Calculated properties

Task: estimate the HSE06 with spin-orbit coupling result for Pb₅La₂S₈ (C2/m, no. 12).
Answer: computed band gap 0.7 eV

Task: estimate the r²SCAN result for Fe₅Co₄Ge (Cmmm, no. 65).
Answer: net moment 2.1 μB per atom

Q: What does r²SCAN give for BeGaAlGeN₄ (Pc, no. 7)?
A: The electronic permittivity by r2SCAN is 4.83.

Task: estimate the PBEsol result for the Ti₂TaNbC₄ (100) surface (I4̄m2, no. 119).
Answer: surface energy 1.8 J/m²

Task: estimate the r²SCAN result for the (111) surface of Cu3MnS4 (P-43m) (remark: may be polar).
Answer: surface energy 0.5 J/m²

Task: estimate the r²SCAN result for AuAl (P2₁/c, no. 14).
Answer: energy of formation -0.3 eV per atom
As measured, AuAl (phase not stated) has a formation enthalpy of -18.5 kcal/mol, or -0.401 eV/atom (298 K).

Task: estimate the LDA result for the lanthanum pentanickel (213̄1) surface (P6/mmm, no. 191).
Answer: work function 4.2 eV
Measurements on LaNi5 (phase not stated) find a work function of 3.47 eV (1200 to 1450 K, thermionic, at maximum emission current, thermionic emission).

Task: estimate the r²SCAN result for LiBiSe₂ (Fd3̄m, no. 227).
Answer: electronic permittivity by r2SCAN 10.57

Task: estimate the r²SCAN result for LaNiIn₄ (Cmcm, no. 63).
Answer: net moment 0.0 μB per atom

Q: What does r²SCAN give for a neutral vacancy on the Pt sublattice (V(Pt)) in Pt₁₇Ge₉ (Amm2, no. 38) (under platinum-rich conditions)?
A: The defect formation energy is 0.1 eV.

Q: What does r²SCAN give for W₅Mo₄Re₃Si₂₄ (C2/m, no. 12)?
A: The bulk modulus is 231 GPa.

Task: estimate the r²SCAN result for LuTa₃O₉ (P2₁/m, no. 11).
Answer: net moment 0.0 μB per atom